Task: estimate the RPBE on rescaled r2SCAN geometries result for a free-standing (111) nanofilm (thickness 3.02 nm) of cubic ScAl [Pm-3m] (31 atomic layers, symmetric Al termination) (remark: not checked against measurements).
Answer: excess energy over the bulk crystal (0 K, surplus atoms referred to Al metal) 0.109 eV/atom and excess energy per nominal surface area (0 K, surplus atoms referred to Al metal) 1.34 J/m²

Task: estimate the r2SCAN result for an isolated [001] nanowire with a diameter of 0.45 nm, made of tetragonal Pt2Si [I4/mmm] (Pt4Si2 per period, 6 atoms in total) (remark: not checked against measurements; partly reconstructed from the ideal cut).
Answer: excess energy over the bulk crystal (0 K) 1.464 eV/atom and excess energy per nominal surface area (0 K) 1.69 J/m²

Task: estimate the RPBE on rescaled r2SCAN geometries result for a free-standing 0.92 nm thick (100) film of Mo3Si [Pm-3n] (7 atomic layers, both faces Mo/Si-terminated) (remark: not checked against measurements).
Answer: excess energy over the bulk crystal (0 K, surplus atoms referred to diamond Si) 0.425 eV/atom and excess energy per nominal surface area (0 K, surplus atoms referred to diamond Si) 2.10 J/m²

Q: What does r2SCAN give for an isolated [2-1-10] nanowire with a diameter of 1.56 nm, made of hexagonal TaN [P-6m2] (Ta26N26 per period, 52 atoms in total) (remark: not checked against measurements; magnetic here, unlike the bulk, perhaps spuriously)?
A: The excess energy over the bulk crystal (0 K) is 0.586 eV/atom and the excess energy per nominal surface area (0 K) is 3.39 J/m².